crystal  system  functional  remark  ionisation energy [eV]
Cd₂AsI  sheet, 2L, parallel, top-layer I over bottom-layer As  revPBE+D3(BJ)+SOC  doubtful  3.90
molybdenum telluride MoTe₂  sheet, bilayer, one layer rotated by 180°, Te at the hollow site  rev-vdW-DF2  -  5.11